Simulation summary

GGA-PBEsol run on MnFeCo3Ni3 (P-4m2), -1% biaxial strain in the (001) plane finished: volume = 11 Å³ per atom
rSCAN run on VTaGe4 (Pmc2_1) finished: density of states within about 0.4 eV of the Fermi level = 0.538 states/eV per atom